formula; symmetry; case; method; work function [eV]
WMoGeSi3; Amm2; (010) surface, 9.2 Å film; PBE; 4.31